Simulation summary

crystal & space group & system & theory & remark & result \\
\hline
rocksalt magnesium monoxide & - & tin dopant on a magnesium site, charge +1, spin 1/2, about Oh symmetry, nucleus: Sn with 6 O at 2.18 Å, part of the defect and with the most spin & PBEsol on HSE06 geometries & this charge is never the stable one & net spin on the atom (in its Voronoi cell) 0.288 electrons \\
GaN(0001), with NH2 on three in four of the top Ga atoms and NH3 on the rest, after adsorbing 1.9 HF per nm² & - & 1.05 nm² cell & r²SCAN+rVV10 & the polar slab has an unscreened field & mean Bader charge (added F bonded to 1 Ga) -0.80 e; mean F-Ga bond length (added F bonded to 1 Ga) 1.836 Å \\
wurtzite aluminium nitride & P6₃mc, #186 & defect pair of hydrogen in an interstitial position and a zinc dopant on an aluminum site, charge -1, spin 1/2, about Cs symmetry, nucleus: H with 3 Al at 1.96 to 2.05 Å and 3 N at 2.07 to 2.14 Å, part of the defect and with the most spin & HSE06 hybrid DFT & this charge is never the stable one & isotropic ¹H hyperfine coupling a 1130 MHz; axial ¹H hyperfine coupling b (A∥ = a + 2b) 1.24 MHz; net spin on the atom (in its Voronoi cell) 0.540 electrons; net s spin on the atom (in its PAW sphere) 0.296 electrons; net p spin on the atom (in its PAW sphere) 0.002 electrons \\
C₂H₄/monoclinic HfO₂(001) adsorption system, bare surface & - & molecular adsorption, coverage 0.95 nm⁻² & r²SCAN+rVV10 & the surface is metastable, as it has a lower form; a bond of the surface opens & adsorption energy (negative if bound) -1.24 eV \\
adsorbed Pt monomer on Rh(111) stretched biaxially by 3% & - & - & r²SCAN+rVV10 & not checked against measurements; the slab's magnetism may be an artefact & hopping diffusion barrier in the easiest direction 0.172 eV \\
3C-carborundum & - & rhodium dopant on a silicon site, 3C polytype, charge 0, spin 1/2, about C3v symmetry, nucleus: Si with 4 C at 1.86 to 1.89 Å, 3.1 Å from the atom with the most spin, mean of 3 alike & PBEsol on HSE06 geometries & the isotropic part lacks core polarization & isotropic ²⁹Si hyperfine coupling a 4.90 MHz; axial ²⁹Si hyperfine coupling b (A∥ = a + 2b) -0.14 MHz \\
amorphous oxide of In and Zn in the atomic ratio 1:5 & - & Zn atom (bonded to 4 O; 3.25 Å from the defect) at an O vacancy with one H 2.6 Å away (charge +1; as H on metal; the missing O was bonded to 1 In and 3 Zn; the metals nearest to the vacant site are Zn at 2.4 Å, Zn at 2.6 Å, Zn at 2.7 Å, In at 2.9 Å and Zn at 3.1 Å) & r2SCAN meta-GGA & not checked against measurements; a learned potential made the glass; includes a lasting rearrangement of the glass; without the cell's charged background, about 0.2 eV higher per unit of positive charge; with the core hole its sign may differ & initial-state Zn 1s binding-energy shift (relative to its element's mean in the defect-free film) 0.32 eV; initial-state Zn 1s binding-energy shift (relative to the same atom without the defect) 0.21 eV \\
Si vacancy with added 2 H near the interface of SiO2 on the polar faces of 4H-SiC & - & 0.7 Å from the SiO₂/4H-SiC(0001) Si-face interface (interface 1), on the 4H-SiC side & r2SCAN meta-GGA & one site in one model; a broken-symmetry spin state; the same calculation in HSE06 missed its lab check & transition level above valence band of 4H-SiC (0/-1) 0.87 eV \\
α-cristobalite SiO₂(101) with a single-silanol density of 4.9 nm⁻² & - & reaction O-InEt2* + NH3 → O-InEt(NH2)* + C2H6 (co-reactant's ligand exchange; following O-H* + InEt3 → O-InEt2* + C2H6; the grafted In is bonded to one O and one OH of the surface), simulation box cross-sectional area: 1.63 nm2 & HSE06-D3(BJ)//r²SCAN+rVV10 with a CCSD(T) cluster correction & r2SCAN+rVV10 missed its lab check on barriers; a lower path may exist & activation barrier (from the adsorbed state) 1.36 eV; transition-state energy (relative to the separated reactants) 0.54 eV; reverse barrier (from the adsorbed products) 1.38 eV \\
monoclinic ZrO2 & P21/c & Al on Zr's site next to C on O's site, charge 0, spin 1/2, on the O site with 3 Zr at a mean 2.09 Å, about C1 symmetry, nucleus: Al with 3 O at 1.78 to 1.89 Å and 1 C at 1.95 Å, part of the defect, 1.95 Å from the atom with the most spin & r²SCAN on HSE06 geometries & this charge is never the stable one & quadrupole coupling eQVzz/h of ²⁷Al -14.2 MHz; net spin on the atom (in its Voronoi cell) 0.003 electrons \\
4H-SiC (P63mc) with V on 6.25% of the Si sites (3.0×10²¹ cm⁻³) & - & periodic array of neutral dopants, site beside 4 C (quasi-cubic), at the undoped r2SCAN lattice, no spin-orbit coupling & HSE06 on r²SCAN geometries & not checked against measurements; one dopant per cell can't show mixed charge states & number of free carriers per dopant in the host's bands 0.00 \\
hydroxylated α-Al2O3(0001), with 15.3 bridging OH per nm² & - & band of the symmetric Si-C stretch of CH3 bonded to Si (one mode per cell) at the reacting site before the step O-SiMe3* + ZnEt2 → O-ZnEt* + SiMe3Et (earlier: SiMe3(NMe2) binds at O-H and loses NMe2 as HNMe2), 1.4 nm² cell & r²SCAN+rVV10 & such values missed their lab check in r2SCAN+rVV10 & harmonic wavenumber 638 cm-1 \\